Simulation summary

titanium tantalum niobium carbide TiTa2NbC4 in No. 8 by GGA-PBE (remark: doubtful: it includes the strain energy of another functional's geometry) -> energy of formation -0.73 eV/atom